Simulation summary

Calculations on the reaction GeCl4(g) + H* → GeCl3* + HCl(g) (exchange with a surface group; the two bonds swap partners) at a surface Si atom on Si(001)-(2×1)-H surface (periodic surface cell, 2.36 nm²) with transition-state theory on ωB97M-V//r2SCAN+rVV10 with a CCSD(T) cluster correction (remark: not checked against measurements) yield a log10 of the rate of crossing the barrier in s⁻¹ (from the gas at 1 Torr, per free site, 400 °C) of -8.8, a log10 of the rate of crossing the barrier in s⁻¹ (from the gas at 1 Torr, per free site, 600 °C) of -6.1, a log10 of the rate of crossing the barrier in s⁻¹ (from the gas at 1 Torr, per free site, 800 °C) of -4.3, a log10 of the rate of crossing the barrier in s⁻¹ (from the gas at 1 Torr, per free site, 1000 °C) of -3.1, a log10 of the rate constant of crossing the barrier in s⁻¹ (from the adsorbed state, 400 °C) of -0.5 and a log10 of the rate constant of crossing the barrier in s⁻¹ (from the adsorbed state, 600 °C) of 2.7.
With r2SCAN on HSE06 geometries, we obtain for interstitial H next to interstitial H in monoclinic ZrO2 (P21/c) (charge +1, spin 1/2, about C1 symmetry, nucleus: Zr with 7 O at 2.13 to 2.25 Å and 1 H at 2.39 Å, with the most spin) (remark: hardly checked against measurements for such a metal; this charge is never the stable one; much of the isotropic part may be the PAW potential's error; the isotropic part is numerically unsure by about 3 MHz; the orbital term is left out, and may be large; the isotropic part lacks core polarization; in a test radical the isotropic part was over 25% off the all-electron value) an isotropic ⁹¹Zr hyperfine coupling a of 48.4 MHz.
Calculations on a Si dangling bond back-bonded to three Si atoms near the Al2O3/Si(001) interface (0.9 Å into the Si from interface 1, the upper (001) face of Si against Al2O3, total charge 0, reaction: Si-H + H′2 → Si-H′ + HH′) with HISS + transition-state theory with a kT/h prefactor (remark: one path at one site in one model; more than one step, with one saddle converged; the same calculation in HSE06 missed its lab check) yield a log10 of the zero-point-corrected forward rate per second (at 125 °C) of -10.2, a log10 of the zero-point-corrected forward rate per second (at 400 °C) of -0.5, a log10 of the zero-point-corrected reverse rate per second (at 125 °C) of -10.2 and a log10 of the zero-point-corrected reverse rate per second (at 400 °C) of -0.6.
Calculations on the gas-phase reaction Te(tBu)2 + H2O → Te(tBu)(OH) + isobutane with ωB97M-V//PBE0-D3(BJ) (remark: not checked against measurements) yield a reaction enthalpy at 298 K of 13.2 kJ/mol, a Gibbs energy of reaction at 298 K and 1 bar of 3 kJ/mol, a Gibbs energy of reaction at 500 K and 1 bar of -5 kJ/mol and a Gibbs energy of reaction at 700 K and 1 bar of -12 kJ/mol.
Calculations on the reaction HfCl4 → HfCl3* + Cl* at a full inhibitor layer of methanethiol (bound by MeSH → CH3S* + ½ H2; 6.3 per nm²), less one molecule per cell, on bare Ru(0001) (1.57 nm² cell) with rev-vdW-DF2//r2SCAN+rVV10 (remark: not checked against measurements; the inhibitors move aside, over an unknown barrier) yield a reaction energy (from the separated reactants to the adsorbed products) of -1.40 eV.
Calculations on Al dissolved in hexagonal VN (P-6m2) (chemical potentials bounded by the elemental phases or spontaneous vacancy formation, competing compounds not considered) with r2SCAN (remark: not checked against measurements; a structure wasn't relaxed in its final electronic state) yield an equilibrium activation energy of diffusion as an interstitial, from its most stable site (V-rich) of 8.35 eV and an equilibrium activation energy of diffusion as an interstitial, from its most stable site (N-rich) of 11.06 eV.
With CCSD(T)//ωB97X-D3(BJ), we obtain for the gas-phase ion-pair formation e⁻ + AlMe(OH)2 → Al(OH)2⁺ + CH3⁻ + e⁻ (remark: not checked against measurements; a structure keeps a stray imaginary mode) a thermochemical threshold energy at 0 K of 10.79 eV.
With r2SCAN+rVV10, we obtain for the band of the C-H stretch of CH2 bonded to C and N (the higher in wavenumber of 2 such; 2 modes per cell) at the reacting site after the step N-H* + Hf(NEtMe)4 → N-Hf(NEtMe)3* + HNEtMe on β-Si3N4(0001) with 6.0 NH2/nm² and 6.0 NH/nm² (supercell cross-section 1.5 nm²) (remark: not checked against measurements; the product may have lower forms) an infrared intensity (per cell, field normal to the surface) of 7.1 km/mol.
With LDA on r2SCAN+rVV10 geometries, we obtain for a shorted capacitor of polar (Pca21) Hf0.5Zr0.5O2 (001) between W(110) electrodes (8 cation planes thick, ordered alloy, bcc W strained to fit the film, abrupt single-domain model, polarization counted from cubic fluorite, with 1/2 F added for each outermost cation at its top interface, polarized away from the top interface) (remark: not checked against measurements) an out-of-plane electric field in the film (negative if it opposes the polarization) of 2.2 MV/cm.
Calculations on a Pca2_1 Hf0.5Zr0.5O2 (110) slab in vacuum (8 cation layers) (polar c axis, alternating Hf and Zr planes, 1×2 supercell, clean surfaces) with LDA on r2SCAN+rVV10 geometries (remark: not checked against measurements) yield a surface energy (mean of both faces) of 1.78 J/m², an energy relative to the bulk monoclinic (P21/c) phase of 556.0 meV per cation, an energy of the crystal that it was cut from relative to the bulk monoclinic (P21/c) phase of 43.9 meV per cation and a magnitude of the difference between its faces' vacuum levels of 0.00 eV.
Calculations on an N atom (in C4H13N2Zr; bonded to 2 C and Zr; one of 2 alike) of the adsorbed product of the step O-Zr(NMe2)3* → O-ZrH(NMe2)2* + MeN=CH2 (earlier: Zr(NMe2)4 binds at O-H and loses NMe2 as HNMe2) on α-cristobalite SiO2(101) surface with 4.9 single silanol groups per nm² (adsorption density 0.61 nm⁻²) with PBEsol ΔSCF on r2SCAN+rVV10 geometries (remark: not checked against measurements; the product may have lower forms) yield a core-level N 1s binding-energy shift (relative to N bonded to 2 C and Zr in gaseous Zr(NMe2)4) of 0.20 eV.
With RPBE//rev-vdW-DF2, we obtain for CH3CCHN(CH3)CH3 adsorbed on the Al/Ni-terminated NiAl(110) surface (remark: the same calculation in rev-vdW-DF2 missed its lab check) a formation energy (against CH4(g), NH3(g) and H2(g)) of 6.88 eV.
Calculations on Cu diffusion by exchange with a vacancy in cubic RuTi (Pm-3m) (replacing ruthenium, with a ruthenium-site vacancy as its partner) with r2SCAN yield a Bader charge of Cu (at the transition state) of -0.91 e, a magnetic moment of Cu (at the transition state) of 0.0 μB, a relaxation volume (at the transition state) of 1.1 Å³, a shortest Cu-Ti distance (at the transition state) of 2.60 Å and a shortest Cu-Ru distance (at the transition state) of 2.94 Å.
Calculations on monoclinic ZrO2, space group P21/c, doped with gallium (6.25% of cation sites) and containing 1.56% compensating oxygen vacancies (fully relaxed, single Zr30Ga2O63 SQS) with LDA yield a mean static permittivity (at fixed strain) of 19.3, a lowest principal static permittivity (at fixed strain) of 16.2, a middle principal static permittivity (at fixed strain) of 20.1 and a highest principal static permittivity (at fixed strain) of 21.7.
Calculations on a Zn atom (with a share of the trapped electrons; neighbours O at 1.93, 2.08 and 2.14 Å; nearest metal Ga at 2.41 Å; 3.67 Å from the defect) at interstitial H (charge -1; as a hydroxyl; nearest metals Ga at 2.4 Å, Zn at 2.4 Å, Ga at 2.7 Å, Ga at 2.8 Å and Ga at 2.8 Å) in amorphous Ga-Zn oxide (Ga:Zn = 1:1) with LAK ΔSCF on r2SCAN geometries (remark: not checked against measurements; a learned potential made the glass; metals trap two of the electrons, and in HSE06 such forms are almost never as stable as charge +1; includes a lasting rearrangement of the glass; without the cell's charged background, about 0.2 eV higher per unit of positive charge) yield a core-level Zn 2p binding-energy shift (relative to its element's mean in the defect-free film) of -0.48 eV.
With HSE06, we obtain for Te on O's site in beta-Ga2O3 (C2/m) (on the O site with 3 Ga neighbours at a mean 1.91 Å, net spin 0 μB at charge +2 and 1 μB at charge +1) (remark: a lower electronic state was found; one charge is never the lowest (negative U); one vibration describes it poorly; from an extrapolated curve; such barriers missed their lab check, and real ones can be far lower) a classical capture barrier from the configuration-coordinate curves (electron capture at charge +2) of 0.00 eV.
Calculations on the reactant complex of the gas-phase reaction Mo(N(CH3)2)4 + HOSiH2OSiH2OH → Mo(OSiH2OSiH2OH)(N(CH3)2)3 + HN(CH3)2 (singlet; second reactant: a molecular model of a pair of neighbouring silanols; surface modeled: silica) with ωB97X-D3(BJ) yield a H-N distance (bond that the reaction forms) of 1.79 Å and a H-N Mayer bond order (bond that the reaction forms) of 0.07.
With PBEsol (partly with r2SCAN force constants) + T-matrix and Boltzmann transport, we obtain for a F_O center in bixbyite In2O3 (Ia-3) (charge state +1, free-carrier scattering neglected, defect concentration 1 × 10²⁰ cm⁻³) (remark: the same calculation in r2SCAN missed its lab check on dopants that give free carriers; the defect's scattering is probably a little low; the change in the bonds probably reaches beyond the atoms calculated) a lattice thermal conductivity at 300 K (free paths limited by boundaries to 20 nm) of 3.53 W/(m K), a lattice thermal conductivity at 300 K (free paths limited by boundaries to 100 nm) of 5.92 W/(m K) and a lattice thermal conductivity at 300 K (free paths limited by boundaries to 1000 nm) of 9.97 W/(m K).
Calculations on the reactant complex of the gas-phase abstraction Ru(dmpd)2 + H → Ru(CH3C(CH2)CHC(CH2)CH2)(dmpd) + H2 (doublet; dmpd: 2,4-dimethylpentadienyl) with PBE0-D3(BJ)//ωB97X-D3(BJ) (remark: not checked against measurements) yield an enthalpy at 298 K relative to the separated reactants of -65.3 kJ/mol.
Calculations on Ru on Ti's site in anatase TiO2 (I41/amd) with r2SCAN yield a distance from the Ru atom to its nearest neighbour, O (charge 0) of 1.95 Å, a displacement of the Ru atom from the lattice site (charge 0) of 0.00 Å, a distance from the Ru atom to its nearest neighbour, O (charge -1) of 1.97 Å, a displacement of the Ru atom from the lattice site (charge -1) of 0.05 Å, a distance from the Ru atom to its nearest neighbour, O (charge -2) of 2.00 Å and a displacement of the Ru atom from the lattice site (charge -2) of 0.16 Å.
Calculations on monoclinic (P21/c) Hf0.25Zr0.75O2 with uncompensated vacancies on 6.25% of the O sites (stress-free, one quasi-random Zr24Hf8O60 cell) with r2SCAN+rVV10 (remark: not checked against measurements) yield an energy relative to the polar Pca21 phase of -26.4 meV per formula unit.
With LDA on r2SCAN+rVV10 geometries, we obtain for the Al(001)/P4mm-KNbO3(001)/Al(001) junction in short circuit (17 cation planes thick, ending in NbO2, fcc Al strained to fit the film, abrupt single-domain model) (remark: the same calculation in r2SCAN+rVV10 missed its lab check; sensitive to the k-mesh; carriers spilled into the film in r2SCAN+rVV10, so barriers and fields reflect a pinned band edge, not the interface; includes any change in the interface's bonding) a change in the electron barrier on polarization switching (pointing away from the electrode minus toward it) of -0.03 eV.
Calculations on an In atom (bonded to 5 O; to 6 O without the defect; 2.55 Å from the defect) at an O vacancy holding two H (charge +2; as one H on metal and a hydroxyl; the missing O was bonded to 1 In and 3 Ga; nearest metals Ga at 1.9 Å, Ga at 2.2 Å, Ga at 2.3 Å, In at 2.5 Å and Ga at 3.6 Å) in amorphous In-Ga-O with In:Ga = 1:5 with r2SCAN (remark: not checked against measurements; a learned potential made the glass; without the cell's charged background, about 0.2 eV higher per unit of positive charge; with the core hole its sign may differ) yield an initial-state In 1s binding-energy shift (relative to its element's mean in the defect-free film) of 0.40 eV and an initial-state In 1s binding-energy shift (relative to the same atom without the defect) of 0.19 eV.
Calculations on the gas-phase ligand exchange Cu(acac)2 + BH3 → CuH(acac) + BH2OC(CH3)(CHC(CH3)(O)) (acac: acetylacetonate) with ωB97X-D3(BJ) yield a Cu-H distance (new bond in the first product) of 1.50 Å, a Cu-H Mayer bond order (new bond in the first product) of 0.94, a Hirshfeld charge on the Cu in the first product of 0.52 e, a B-O distance (new bond in the second product) of 1.53 Å, a B-O Mayer bond order (new bond in the second product) of 1.58 and a Hirshfeld charge on the B in the second product of 0.06 e.